Calculated properties

Ag₄BrIO (I4mm) | HSE06 | formation energy: -0.2 eV per atom
BaScNi2Si2 (P4mm) | r2SCAN | formation energy: -0.6 eV per atom